Calculated properties

Crystal; Space group; System; Functional; Remark; Result
CaCdPH; P63mc; +1% biaxial strain in the (0001) plane; r²SCAN; -; "directionally averaged hole effective mass (harmonic mean) 0.750 m_0; E_strain 1.320 meV/atom; average in-plane stress (tensile positive) 1.165 GPa"
Ba₁₀N₄SeS₃; P1, triclinic; -; r²SCAN; -; "directionally averaged hole effective mass (harmonic mean) 2.938 m_0; G_VRH 13.32 GPa; Young's modulus (Voigt–Reuss–Hill average) 35.11 GPa; Poisson's ratio νH in the Hill approximation 0.317; isotropic aggregate VP 3.233 km s⁻¹"
Pd₂Cs₄Te₃Se; C2/m, monoclinic; Cm ordered phase, 0% dissimilar pairs; optPBE-vdW; -; directionally averaged hole effective mass (harmonic mean) 1.965 m_0
Sn₃Mg₄GeAs₈; P1, triclinic; -; LDA; -; directionally averaged hole effective mass (harmonic mean) 0.152 m_0
Ba₂SeH₂; I4/mmm, tetragonal; +1.6% [100] uniaxial strain; r²SCAN; doubtful: two programs disagree under PBEsol; directionally averaged hole effective mass (harmonic mean) 2.184 m_0
CrCa₂O₃Br; P4/nmm, tetragonal; -; HSE06+D3(BJ); not the ground state; "directionally averaged hole effective mass (harmonic mean) 3.563 m_0; maximum spin magnetic moment on a single atom 2.451 μB"
InScO₃; Pmn2₁, orthorhombic; lattice fixed to that of YScO₃; PBEsol; doubtful; directionally averaged hole effective mass (harmonic mean) 2.164 m_0
Al2Se3; I41md; -; PBEsol; -; "directionally averaged hole effective mass (harmonic mean) 0.516 m_0; G_VRH 15.08 GPa; Young's modulus (Voigt–Reuss–Hill average) 37.86 GPa; second-order elastic constant C11 66.19 GPa; second-order elastic constant C12 11.92 GPa"
Ti₃La₄O₁₂; R3̄, rhombohedral; strained +3.6% in shear between [112̄0] and [11̄00]; r²SCAN; doubtful; directionally averaged hole effective mass (harmonic mean) 1.328 m_0
WLa₂O₆; Pmn2₁, orthorhombic; (001)-plane biaxial strain: -1.5%; r2SCAN+rVV10; doubtful; directionally averaged hole effective mass (harmonic mean) 2.456 m_0
elemental sulfur; P3₂21, trigonal; under 1.5 GPa; GLLB-SC; -; directionally averaged hole effective mass (harmonic mean) 1.513 m_0
C4H8N2O2Se; P-1; -0.5% biaxial strain in the (010) plane; r2SCAN+D3(BJ)-ATM; doubtful; directionally averaged hole effective mass (harmonic mean) 3.536 m_0
silicon(IV) oxide; Cc, monoclinic; -; HSE06; doubtful; directionally averaged hole effective mass (harmonic mean) 2.364 m_0
C₁₈H₁₆S₂; P2₁/c, monoclinic; under 1.5 GPa; optB88-vdW; doubtful; directionally averaged hole effective mass (harmonic mean) 3.088 m_0
CdKRbO₂; I4mm, tetragonal; (001)-plane biaxial strain: -3%; PBEsol; -; "directionally averaged hole effective mass (harmonic mean) 1.846 m_0; median of the optical transition energies 5.517 eV; E_strain 6.010 meV/atom; average in-plane stress (tensile positive) -1.351 GPa"
YSeCl; Pmmn, orthorhombic; -; LDA; doubtful; directionally averaged hole effective mass (harmonic mean) 0.657 m_0
CsKIn2O2; Cm; -; MS-PBEl; -; directionally averaged hole effective mass (harmonic mean) 1.132 m_0
BiLaRb₂S₄; P2/m, monoclinic; under 1 GPa; PBEsol; -; "directionally averaged hole effective mass (harmonic mean) 0.630 m_0; G_VRH 24.21 GPa; Young's modulus (Voigt–Reuss–Hill average) 61.81 GPa; Poisson's ratio νH in the Hill approximation 0.277; isotropic aggregate VP 4.058 km s⁻¹"
C4H11NO2Se; Pmn21; -; rev-vdW-DF2; -; directionally averaged hole effective mass (harmonic mean) 1.406 m_0
CHBr3; P63; at 3 GPa; LDA; doubtful; directionally averaged hole effective mass (harmonic mean) 0.781 m_0
pavonite (Bi₃AgS₅); -; +3% equibiaxial strain in (100), other strain components zero; PBEsol; doubtful; directionally averaged hole effective mass (harmonic mean) 0.684 m_0
trirutile zinc tantalate; -; -; TASK; -; "directionally averaged hole effective mass (harmonic mean) 1.887 m_0; median of the optical transition energies 8.576 eV"
LiSeAsO; Cm, monoclinic; -; r²SCAN; doubtful; directionally averaged hole effective mass (harmonic mean) 0.266 m_0
CdI₃; C2, monoclinic; -; r²SCAN; -; directionally averaged hole effective mass (harmonic mean) 1.480 m_0